Calculated properties

Calculations on a 2D slab of Hf$_2$ZrS$_2$Se$_4$ (ΔL/L$_0$ = +2.25% along the in-plane direction orthogonal to a shortest lattice vector, other dimensions clamped) with DFT (LDA) (remark: doubtful) yield a mean electron mass of 0.41 m_e.
Calculations on trigonal HfSi$_3$O$_8$ (P3, no. 143) (at a pressure of 1.5 GPa) with DFT-PBEsol yield a mean electron mass of 0.60 m_e.
With LAK, we obtain for Li2SrTa2O7 (I4/mmm) a mean electron mass of 0.47 m_e.
Calculations on monoclinic MgZn$_3$Sn$_2$Si$_2$N$_8$ (C2, no. 5) (under uniaxial strain of +2.4% in the [100] direction, other dimensions fixed) with DFT-PBE yield a mean electron mass of 0.18 m_e.
With DFT-PBE, we obtain for orthorhombic W$_3$MoTe$_8$ (Pmm2, no. 25) (remark: doubtful) a mean electron mass of 0.41 m_e.
Calculations on tetragonal Na$_3$NbO$_8$ (I$\bar{4}$2m, no. 121) with r2SCAN+D3(BJ) yield a mean electron mass of 2.47 m_e.
With DFT (LDA), we obtain for rhombohedral Ga$_4$Al$_3$As$_7$ (R3m, no. 160) a mean electron mass of 0.06 m_e.
With GFN1-xTB (tight binding), we obtain for Ag2ClI (P3m1) a mean electron mass of 0.69 m_e.
With rev-vdW-DF2, we obtain for trigonal Sc$_2$Ge$_2$Te$_5$ (P$\bar{3}$m1, no. 164) (+3% biaxial (0001) strain at constant perpendicular cell length) (remark: doubtful: the result may have an error that comes from the set-up or the analysis) a mean electron mass of 0.46 m_e.
Calculations on trigonal LaScAl$_2$O$_6$ (P$\bar{3}$m1, no. 164) (under biaxial strain of +0.5% in the (10$\bar{1}$0) plane) with DFT-PBE yield a mean electron mass of 0.41 m_e.
With DFT-PBEsol, we obtain for monoclinic MgZnSe$_2$ (Cm, no. 8) a mean electron mass of 0.14 m_e.
With DFT-PBEsol, we obtain for Li2SrSiO4 (P3121) a mean electron mass of 0.60 m_e.